First-principles data

Within HISS, substitutional Sn on an Ga site near the amorphous Al2O3/amorphous InGa3Zn2O8 interface (4.3 Å deep in the a-InGa3Zn2O8 layer measured from interface 1, bonded to 4 O) (remark: one site in one model; shallow levels aren't counted; includes a wider rearrangement of the stack) is found to have a thermodynamically stable charge state for all Fermi levels in the gap of amorphous InGa3Zn2O8 of 1 e.